Simulation summary

Compound  Space group  Method  Energy of mixing ΔE$_{mix}$ (reference states: GaAlN$_{2}$ and InAlN$_{2}$, both in space group Pmn21) [meV atom⁻¹]
ordered In$_{0.25}$Ga$_{0.25}$Al$_{0.5}$N  Pm  PBE+D3(BJ)  19.93